Q: What does binary-encounter-Bethe (BEB) theory on G0W0 levels//ωB97X-D3(BJ) give for gaseous SeI4 (name: selenium tetraiodide) (remark: not checked against measurements)?
A: The electron energy at the peak of the ionization cross section is 52 eV.

Task: estimate the HSE06 on r²SCAN+rVV10 geometries result for zinc blende AlN with C on 2.08% of the anion sites and O on 2.08% of the anion sites (Al₄₈CN₄₆O cell at its equilibrium lattice parameters) (remark: not checked against measurements).
Answer: highest filled level relative to the wurtzite phase's (aligned at the anions) 0.27 eV and lowest empty level relative to the wurtzite phase's (aligned at the anions) -1.26 eV

Q: What does DFT (r2SCAN) give for an O atom (bonded to 1 Ga and 2 Zn; to 1 In, 1 Ga and 1 Zn without the defect; 2.77 Å from the defect) at an O vacancy holding one H (charge -1; as H on metal; the missing O was bonded to 1 Ga and 2 Zn; nearest metals Ga at 1.8 Å, Zn at 1.9 Å, Zn at 2.5 Å, Ga at 2.9 Å and Zn at 3.4 Å) in amorphous In-Ga-Zn oxide (In:Ga:Zn = 1:3:6) (remark: not checked against measurements; a learned potential made the glass; it may ionize in a larger cell; metals trap two of the electrons, and in HSE06 such forms are almost never as stable as charge +1; without the cell's charged background, about 0.2 eV higher per unit of positive charge; with the core hole its sign may differ)?
A: The initial-state O 1s binding-energy shift (relative to its element's mean in the defect-free film) is -0.01 eV and the initial-state O 1s binding-energy shift (relative to the same atom without the defect) is -0.25 eV.

Q: What does ωB97M-V//r²SCAN+rVV10 with a CCSD(T) cluster correction give for the reaction Ga(CH3)3(g) + H* → Ga(CH3)2* + CH4(g) (exchange with a surface group; the two bonds swap partners) at a surface Ge atom on H-covered Ge(110) (1.36 nm² cell) (remark: not checked against measurements)?
A: The activation barrier (from the adsorbed state) is 1.31 eV, the transition-state energy (relative to the separated reactants) is 0.85 eV, the reverse barrier (from the adsorbed products) is 2.10 eV and the overall barrier (largest rise from any state to a later one, desorption included) is 1.31 eV.

Task: estimate the r²SCAN+rVV10 result for a surface Ir atom (bonded to 9 Ir, and to C of the adsorbate; 1.2 Å below the adsorbate-free surface's top heavy atom) beside intact adsorbed CpH on Ir(111), with a quarter layer of O in fcc hollows (2×2) (coverage 0.98 per nm²) (remark: a bond of the surface opens).
Answer: shortest bond length Ir-Ir 2.65 Å, longest bond length Ir-Ir 2.82 Å and bond length Ir-C (to the adsorbate) 2.13 Å

Q: What does PBEsol on r²SCAN geometries give for Fe migration by the vacancy mechanism in MoSi2 (space group I4/mmm) (on Mo's site, paired with a vacancy of Mo) (remark: not checked against measurements; may not be converged with the cell's size)?
A: The solute-vacancy binding energy (positive if they attract) is 0.08 eV.

Q: What does RPBE on rescaled rev-vdW-DF2 geometries give for the Al-terminated RuAl(100) surface with one Al atom at 2.8 Å depth replaced by Sc (remark: the same calculation in rev-vdW-DF2 missed its lab check on pure metals)?
A: The substitution energy (Sc taken from solid Sc, Al returned to solid Al) is 0.33 eV and the segregation energy (from the like site 5.8 Å deep, negative if this site is favored) is -0.02 eV.

Task: estimate the r²SCAN on r²SCAN+rVV10 geometries result for an m-Hf₀.₅Zr₀.₅O₂ (111) slab in vacuum (P21/c, 6 cation layers) (Hf and Zr in alternate planes, bare, doped with 1 Ge for Hf per 49 Å² cell, dopants in the second cation layer) (remark: the same calculation in r2SCAN+rVV10 missed its lab check).
Answer: segregation energy from the film's middle (negative if favorable) -0.413 eV per Ge

Q: What does hybrid DFT (HSE06) give for interstitial H close to the interface of Al₂O₃ on the In-terminated (001) surface of InP (4.4 Å into the amorphous Al2O3 from interface 1, the upper cation-terminated (001) face of InP against Al2O3, bonded to 1 O at charge +1, bonded to 2 Al at charge -1) (remark: one site in one model; its depth differs with its charge; this method missed its lab check)?
A: The effective correlation energy U (charge 0) is -3.83 eV.

Q: What does r²SCAN+rVV10 give for the reaction OH(surface) + 1/2 Br2(g) → Br(surface) + 1/2 O2(g) + 1/2 H2(g) on OH/H-terminated GaN(10-10) (OH on every top Ga, H on every top N) with 1.0 OH nm⁻² exchanged for Br (cell area 0.99 nm²) (remark: not checked against measurements)?
A: The mean reaction energy (from zero up to this coverage) is 1.27 eV.

Task: estimate the HSE06 on r²SCAN geometries result for an O atom (bonded to 2 In, 1 Ga and 1 Zn; 3.90 Å from the defect) at interstitial H (charge -1; as H on metal; nearest metals Ga at 1.6 Å, In at 2.1 Å, In at 2.9 Å, Zn at 3.4 Å and Ga at 3.7 Å) in amorphous phase of In-Ga-Zn-O with 2:1:3 cation stoichiometry (remark: such values missed their lab check; a learned potential made the glass; usually not the lowest form at this charge; includes a lasting rearrangement of the glass; the sign means little, as η is near 1).
Answer: quadrupole coupling C_Q of ¹⁷O -2.41 MHz

Task: estimate the binary-encounter-Bethe (BEB) theory on G0W0 levels//ωB97X-D3(BJ) result for gaseous LaH(OMe)2 (name: hydridodimethoxolanthanum) (remark: not checked against measurements).
Answer: electron-impact ionization rate coefficient (Maxwellian electrons, kT = 2 eV) 8.9e-16 m³/s, electron-impact ionization rate coefficient (Maxwellian electrons, kT = 3 eV) 5.6e-15 m³/s, electron-impact ionization rate coefficient (Maxwellian electrons, kT = 5 eV) 2.9e-14 m³/s and electron-impact ionization rate coefficient (Maxwellian electrons, kT = 10 eV) 1.3e-13 m³/s

Q: What does DFT-PBEsol give for rutile TiO2 with 1 W for Ti and 2 N for O in 16 formula units (lowest arrangement found, stress-free, space group Fmm2, the ideal rutile cell's axes a ≤ b, single domain at 0 K and fixed strain) (remark: the same calculation in r2SCAN+rVV10 missed its lab check; a very soft mode makes the permittivity uncertain along one axis; functionals disagree over twofold along one direction; the cell is polar, so this may be a frozen ferroelectric's response; undoped rutile TiO2 comes out much too soft)?
A: The mean static permittivity is 293, the static permittivity along a is 339, the static permittivity along b is 339 and the static permittivity along c is 200.

Q: What does rev-vdW-DF2 give for the reaction MoO2(acac)2* → MoO2(acac)* + acac* on Mo(110) precovered with 9.1 CO per nm² (1.75 nm² cell, acac: acetylacetonate) (remark: this method missed its lab check on clean surfaces' barriers; DFT didn't follow the whole path)?
A: The activation barrier from the adsorbed reactant is 1.44 eV, the energy of the transition state relative to the gas-phase reactant is -2.34 eV and the energy of the transition state less that on the clean surface, both relative to the gas is 3.62 eV.

Q: What does hybrid DFT (HSE06) give for a Si dangling bond (backed by two Si and one Ge, a centre of the Pb family) near the interface of SiO2 on Si0.5Ge0.5(001) strained to Si (0.9 Å into the Si0.5Ge0.5 from interface 1, total charge 0, reaction: Si-H + HF → Si-F + H2) (remark: one path at one site in one model; not checked against measurements)?
A: The energy of the initial state relative to the neutral passivated site alone and HF in the gas is -0.16 eV, the energy of the transition state relative to the neutral passivated site alone and HF in the gas is 1.44 eV and the reaction energy from separated reactants to separated products is -0.78 eV.

Q: What does PBE0-D3(BJ)/SMD//B3LYP-D4 give for the Ge(OH)₃-OSiH₃ + H₃O⁺ acid hydrolysis reaction (aqueous, Ge-O cleavage, SiGe oxide cluster model) (no extra explicit H2O, [etchant] = 1 M, associative mechanism) (remark: this method missed its lab check; with so few waters the separated reactants lie too high, so the etchant seems too reactive)?
A: The Gibbs energy of the reactant complex relative to the separated reactants (25 °C) is -9.3 kJ/mol, the Gibbs energy of the first transition state relative to the separated reactants (Ge-O forms and H transfer, 25 °C) is 53.4 kJ/mol, the Gibbs energy of the intermediate relative to the separated reactants (adduct, 25 °C) is 14.5 kJ/mol and the Gibbs energy of the product complex relative to the separated reactants (25 °C) is 11.6 kJ/mol.

Task: estimate the RPBE on r²SCAN geometries result for P on Ta's site in amorphous Ta50C25N25 (mean over sites) (remark: not checked against measurements; a learned potential made the glass).
Answer: substitution energy (against bulk P and bulk Ta) 2.01 eV

Task: estimate the DFT (r2SCAN) result for a Zn atom (bonded to 3 O and 1 H; to 4 O without the defect; 1.68 Å from the defect) at interstitial H (charge -1; as H on metal; nearest metals Ga at 1.7 Å, Zn at 1.7 Å, Ga at 2.6 Å, Zn at 2.9 Å and Zn at 3.3 Å) in amorphous gallium zinc oxide with an atomic Ga:Zn ratio of 1:2 (remark: not checked against measurements; a learned potential made the glass; usually not the lowest form at this charge; without the cell's charged background, about 0.2 eV higher per unit of positive charge; with the core hole its sign may differ).
Answer: initial-state Zn 1s binding-energy shift (relative to its element's mean in the defect-free film) 0.40 eV and initial-state Zn 1s binding-energy shift (relative to the same atom without the defect) 0.81 eV

Task: estimate the RPBE result for Nb diffusion in bulk hcp Ru (remark: the same calculation in r2SCAN missed its lab check).
Answer: activation energy including any defect formation 4.72 eV

Q: What does ωB97X-D3(BJ) give for the gas-phase abstraction MoH2(EtCp)2 + CH3 → MoH2(cyclo[C(CHCH3)CHCHCHCH])(EtCp) + CH4?
A: The Hirshfeld charge on the Mo in the first product is 0.36 e, the C-H distance (new bond in the second product) is 1.10 Å, the C-H Mayer bond order (new bond in the second product) is 1.00 and the Hirshfeld charge on the C in the second product is -0.17 e.

Q: What does r²SCAN + transition-state theory give for hydrogen interstitial defect in a-In-W-O, In/W = 5/1 (number of atoms: 165, sample index: 4) (remark: a learned potential made the glass; not checked against measurements)?
A: The ratio of the proton's diffusivity to the deuteron's (at 100 °C) is 1.4, the ratio of the proton's diffusivity to the deuteron's (at 200 °C) is 1.4, the ratio of the proton's diffusivity to the deuteron's (at 300 °C) is 1.4 and the ratio of the proton's diffusivity to the deuteron's (at 400 °C) is 1.4.

Q: What does DFT (r2SCAN) give for B substituting for Si at the coincidence interface of tetragonal MoSi2(110) with N-terminated WC-type TaN(0001) (substituting on the most compressed Si site, one solute atom per 0.71 nm², matched at 4:9 surface cells, rotated by 0.1°, TaN strained by 2.8% and 2.5%) (remark: not checked against measurements; an idealized interface, with no sites tried inside the TaN; the solute relaxes over 1 Å off that site)?
A: The segregation energy from a substitutional site in bulk MoSi2 (negative if bound) is -0.39 eV.

Q: What does LAK on r²SCAN geometries give for an O atom (neighbours Zn at 2.01 Å (which has 3 O), Zn at 2.02 Å (4 O), In at 2.24 Å (5 O), In at 2.28 Å (6 O); 2.65 Å from the defect) at an O vacancy with one H 2.7 Å away (charge -1; as H on metal; the missing O was bonded to 3 In and 1 Zn; the metals nearest to the vacant site are In at 1.5 Å, In at 2.1 Å, Zn at 2.2 Å, In at 2.4 Å and In at 3.7 Å) in amorphous indium zinc oxide with an atomic In:Zn ratio of 2:1 (remark: such values missed their lab check; a learned potential made the glass; it may ionize in a larger cell; metals trap two of the electrons, and in HSE06 such forms are almost never as stable as charge +1)?
A: The quadrupole coupling C_Q of ¹⁷O is -2.39 MHz and the field-gradient asymmetry η is 0.68.

Q: What does rev-vdW-DF2 give for the reaction Cu(CH3C(O)CHC(CH2)O)(P(CH3)3)* → Cu(P(CH3)3)* + CH3C(O)CHC(CH2)O* on Al/Cu-terminated θ-CuAl2(101) (remark: this method missed its lab check; the saddle has no imaginary mode on a rigid slab; DFT didn't follow the whole path; an earlier saddle may be higher)?
A: The activation barrier from the adsorbed reactant is 0.44 eV.

Q: What does hybrid DFT (HSE06) give for an unsaturated bond on a Si atom bonded to three other Si atoms, close to the interface of Al₂O₃ on Si(001) (0.9 Å into the Si from interface 1, the upper (001) face of Si against Al2O3, total charge -1, reaction: Si-H + H in a bond of the channel → bare Si + H2) (remark: one path at one site in one model; the bonds that change differ from those named; this method missed its lab check)?
A: The energy of the initial state relative to the neutral dangling bond alone, H2 in the gas and an electron at the conduction edge of Si is -0.83 eV and the energy of the transition state relative to the neutral dangling bond alone, H2 in the gas and an electron at the conduction edge of Si is 1.23 eV.

Q: What does r²SCAN with semicore states give for a Ga atom (bonded to 5 O at 1.84 to 2.00 Å) in amorphous indium gallium oxide with an atomic In:Ga ratio of 1:2 (defect-free, melt-quenched sample 5) (remark: such values missed their lab check; a learned potential made the glass)?
A: The quadrupole coupling C_Q of ⁷¹Ga is -16.8 MHz.

Task: estimate the DFT-PBEsol result for BaTiO₃ (perovskite, 8 f.u. cell, 2 Sr in place of Ba, 2 Zr in place of Ti) (single SQS, zero stress, space group Cm) (remark: not checked against measurements).
Answer: theoretical band gap 2.4 eV

Task: estimate the harmonic transition-state theory on rev-vdW-DF2 result for the reaction Rh(acac)(CO)2* → Rh(CH3C(O)CHC(CH2)O)(CO)2* + H* on Rh(211) precovered with 1.7 acac per nm² (1.78 nm² cell, acac: acetylacetonate) (remark: this method missed its lab check on clean surfaces' barriers; any barrier to entering the layer is left out; may be too fast, as any rise to the separated fragments isn't counted).
Answer: log10 of the reaction probability per collision from the gas (300 °C, if the layer doesn't block it) 0.0

Task: estimate the ωB97M-V/SMD//B3LYP-D4 result for the aqueous cleavage of the Ge-O bond of Ge(GeH3)3-OGeH3 (a cluster model of germanium's native oxide) by HF with H3O⁺ (3 additional explicit water molecules, 1 M preassociated etchant, associative pathway) (remark: this method missed its lab check; the change with temperature is unreliable).
Answer: Gibbs energy barrier at 80 °C (largest rise from the reactants or any minimum reached first) 19.2 kJ/mol and log10 of the Eyring rate per bond in s⁻¹ (80 °C, 1 mol/L of preassociated etchant) 10.0

Q: What does rev-vdW-DF2//r²SCAN+rVV10 give for the reaction O(surface) + Cl2(g) → 2 Cl(surface) + 1/2 O2(g) on initially clean α-Al₂O₃(0001) surface with 2.9 O atoms per nm² each replaced by 2 Cl (cell area 1.37 nm²) (remark: not checked against measurements; a rebuilt layer, which a real surface needn't reach)?
A: The mean reaction energy (from zero up to this coverage) is -0.93 eV.

Q: What does hybrid DFT (HSE06) give for the C interstitial near the SiO₂/Si(001) interface (model 2) (Δz = 1.3 Å into Si from interface 1, 3 Si bonded in the +1 state, 3 Si in the -2 state) (remark: one site in one model; one charge is only metastable; this method missed its lab check)?
A: The transition level above valence band of Si (0/-1) is 1.46 eV, the transition level below conduction band of Si (0/-1) is -0.33 eV, the transition level above valence band of amorphous SiO2 (0/-1) is 5.22 eV and the transition level below conduction band of amorphous SiO2 (0/-1) is 2.25 eV.

Q: What does RPBE//r²SCAN+rVV10 give for the reaction O-Ti(NMe2)3* + H2O → O-Ti(NMe2)2(OH)* + HNMe2 (co-reactant's ligand exchange; following O-H* + Ti(NMe2)4 → O-Ti(NMe2)3* + HNMe2; the grafted Ti is bonded to two O and one OH of the surface) on hydroxylated m-ZrO₂(001) with 7.5 bridging OH per nm² (simulation cell of area 1.07 nm²) (remark: r2SCAN+rVV10 missed its lab check on barriers; a higher saddle may lie on the way; a lower path may exist; the barrier may be largely the molecule's release from another site)?
A: The activation barrier (from the adsorbed state) is 1.60 eV, the transition-state energy (relative to the separated reactants) is 1.40 eV and the reverse barrier (from the adsorbed products) is 2.51 eV.